Simulation summary

IrGe in Pnma, neutral missing iridium atom (V(Ir)), μ_Ir at the Ir-rich limit; r²SCAN; unrelaxed formation energy 1.09 eV; change of net moment 0.0 μB